First-principles data

Task: estimate the LAK on r2SCAN geometries result for an O atom (bonded to 1 In and 2 Ga; 3.05 Å from the defect) at an O vacancy holding one H (charge -1; as H on metal; the missing O was bonded to 3 In and 1 Ga; nearest metals Ga at 2.0 Å, Ga at 2.2 Å, In at 2.3 Å, In at 2.3 Å and In at 2.9 Å) in amorphous InGaZnO4 (remark: such values missed their lab check; a learned potential made the glass; metals trap two of the electrons, and in HSE06 such forms are almost never as stable as charge +1; includes a lasting rearrangement of the glass).
Answer: quadrupole coupling C_Q of ¹⁷O 3.31 MHz

Task: estimate the LAK on r2SCAN geometries result for an O atom (bonded to 1 In and 3 Zn; 3.46 Å from the defect) at interstitial H (charge +1; as a hydroxyl; nearest metals Zn at 2.5 Å, Zn at 2.5 Å, Zn at 2.6 Å, Zn at 2.7 Å and Zn at 2.8 Å) in non-crystalline In-Zn oxide of metal composition In:Zn = 1:5 (remark: such values missed their lab check; a learned potential made the glass; includes a lasting rearrangement of the glass).
Answer: quadrupole coupling C_Q of ¹⁷O 3.94 MHz

Task: estimate the LAK on r2SCAN geometries result for an O atom (bonded to 2 In and 2 Zn; 3.03 Å from the defect) at an O vacancy (charge +2; the missing O was bonded to 4 In; nearest metals In at 2.3 Å, In at 2.5 Å, In at 2.6 Å, In at 2.7 Å and Zn at 3.2 Å) in non-crystalline In-Zn oxide of metal composition In:Zn = 5:1 (remark: such values missed their lab check; a learned potential made the glass; the sign means little, as η is near 1).
Answer: quadrupole coupling C_Q of ¹⁷O 2.05 MHz

Task: estimate the DFT (r2SCAN) result for an O atom (bonded to 1 In and 2 Zn; to 1 In and 4 Zn without the defect; 2.96 Å from the defect) at an O vacancy (charge +2; the missing O was bonded to 2 In, 1 Ga and 1 Zn; nearest metals In at 2.1 Å, In at 2.3 Å, Ga at 2.4 Å, Zn at 2.9 Å and Ga at 3.3 Å) in amorphous In-Ga-Zn oxide (In:Ga:Zn = 3:1:2) (remark: such values missed their lab check; a learned potential made the glass; includes a lasting rearrangement of the glass).
Answer: quadrupole coupling C_Q of ¹⁷O 2.87 MHz and field-gradient asymmetry η 0.67

Task: estimate the LAK on r2SCAN geometries result for an O atom (bonded to 1 In, 1 Ga and 1 Zn; 2.78 Å from the defect) at an O vacancy holding two H (charge 0; as two H on metals; the missing O was bonded to 2 In, 1 Ga and 1 Zn; nearest metals In at 1.8 Å, Ga at 2.1 Å, Zn at 2.4 Å, In at 2.4 Å and In at 3.4 Å) in In-Ga-Zn oxide (amorphous, 2:3:1 metal atomic ratio) (remark: such values missed their lab check; a learned potential made the glass).
Answer: quadrupole coupling C_Q of ¹⁷O 5.26 MHz

Task: estimate the LAK on r2SCAN geometries result for an O atom (neighbours Zn at 2.05 Å (which has 4 O), In at 2.14 Å (5 O), In at 2.17 Å (6 O), In at 2.27 Å (5 O); 2.54 Å from the defect) at an O vacancy (charge 0; the missing O was bonded to 3 In and 1 Zn; nearest metals In at 1.7 Å, In at 2.1 Å, Zn at 2.4 Å, In at 2.7 Å and Zn at 3.1 Å) in In-Ga-Zn oxide (amorphous, 4:2:3 metal atomic ratio) (remark: such values missed their lab check; a learned potential made the glass; it may ionize in a larger cell).
Answer: quadrupole coupling C_Q of ¹⁷O -2.15 MHz and field-gradient asymmetry η 0.85

Task: estimate the HSE06 on r2SCAN geometries result for an O atom (bonded to 2 In and 2 Ga; 2.54 Å from the defect) at interstitial H (charge -1; as a hydroxyl; nearest metals Zn at 2.4 Å, Ga at 2.5 Å, In at 2.7 Å, In at 2.7 Å and In at 2.7 Å) in In-Ga-Zn oxide (amorphous, 2:1:3 metal atomic ratio) (remark: such values missed their lab check; a learned potential made the glass; metals trap two of the electrons, and in HSE06 such forms are almost never as stable as charge +1; includes a lasting rearrangement of the glass).
Answer: quadrupole coupling C_Q of ¹⁷O 1.87 MHz

Q: What does LAK on r2SCAN geometries give for an O atom (bonded to 3 In and 1 Zn at 1.96 to 2.25 Å) in In-Ga-Zn oxide (amorphous, 2:1:2 metal atomic ratio) (quenched, defect-free, sample ID 4) (remark: such values missed their lab check; a learned potential made the glass)?
A: The quadrupole coupling C_Q of ¹⁷O is -1.66 MHz.

Q: What does HSE06 on r2SCAN geometries give for an O atom (bonded to 3 In and 1 Ga; 3.86 Å from the defect) at interstitial H (charge -1; as a hydroxyl; nearest metals Ga at 2.4 Å, In at 2.6 Å, In at 2.7 Å, In at 3.2 Å and In at 3.2 Å) in In-Ga-Zn oxide (amorphous, 2:2:1 metal atomic ratio) (remark: such values missed their lab check; a learned potential made the glass; metals trap two of the electrons, and in HSE06 such forms are almost never as stable as charge +1; includes a lasting rearrangement of the glass)?
A: The quadrupole coupling C_Q of ¹⁷O is 2.96 MHz.

Q: What does r2SCAN with semicore states give for an O atom (bonded to 3 Ga at 1.86 to 1.97 Å) in non-crystalline Ga-Zn oxide of metal composition Ga:Zn = 5:1 (quenched, defect-free, sample ID 1) (remark: such values missed their lab check; a learned potential made the glass)?
A: The quadrupole coupling C_Q of ¹⁷O is 5.63 MHz.

Q: What does HSE06 on r2SCAN geometries give for an O atom (bonded to 2 In and 1 Zn; 3.83 Å from the defect) at an O vacancy (charge +2; the missing O was bonded to 4 In; nearest metals In at 2.4 Å, Ga at 2.4 Å, In at 2.6 Å, In at 2.7 Å and In at 2.7 Å) in amorphous In-Ga-Zn oxide (In:Ga:Zn = 3:1:1) (remark: such values missed their lab check; a learned potential made the glass; the structure isn't a minimum in HSE06)?
A: The quadrupole coupling C_Q of ¹⁷O is 5.33 MHz.

Q: What does LAK on r2SCAN geometries give for an O atom (bonded to 3 In; 3.03 Å from the defect) at an O vacancy (charge +2; the missing O was bonded to 3 In; nearest metals In at 2.4 Å, In at 2.6 Å, In at 2.8 Å, In at 3.8 Å and In at 3.9 Å) in a-In₂O₃ (remark: such values missed their lab check; a learned potential made the glass)?
A: The quadrupole coupling C_Q of ¹⁷O is 4.02 MHz.